DFT results

With LAK, we obtain for TaWIr6 (P-6m2) (remark: doubtful: it includes the strain energy of another functional's geometry) an E_f of -0.6 eV per atom.
Calculations on Y5O7 (C2/m) with PBEsol yield an E_f of -3.5 eV per atom.
With LDA, we obtain for titanium(IV) telluride (TiTe2) (P63/mmc) an E_f of -0.6 eV per atom. In experiments on TiTe2 (P-3m1), the formation enthalpy is -50.9 kcal/mol, or -0.736 eV/atom.
With BEEF-vdW, we obtain for IrCo2Pt2 (P4/n) (remark: doubtful: it includes the strain energy of another functional's geometry) an E_f of 0.0 eV per atom.
Calculations on C6H18Si2S (C2/c) with rVV10 yield an E_f of -0.3 eV per atom.
With r2SCAN+rVV10, we obtain for Mo7Co6 (R-3m) an E_f of 0.1 eV per atom.
With HSE06, we obtain for bismuth chromite (BiCrO3) (R3c) (remark: not the ground state; doubtful: it includes the strain energy of another functional's geometry) an E_f of -1.7 eV per atom.
With PBEsol, we obtain for Rh3CuAl4 (P4/mmm) an E_f of -0.9 eV per atom.
With r²SCAN, we obtain for TiRhAuSn (F-43m) an E_f of -0.4 eV per atom.
Calculations on Mg3RhO6 (R-3) with vdW-DF-cx (remark: doubtful: it includes the strain energy of another functional's geometry) yield an E_f of -2.0 eV per atom.
Calculations on Ag2ZnAlTe4 (Ama2) with HSE06 (remark: doubtful: it includes the strain energy of another functional's geometry) yield an E_f of -0.4 eV per atom.
With PET-MAD-S 1.6 (machine-learned potential), we obtain for Mg2Au2Ga (Immm) an E_f of -0.4 eV per atom.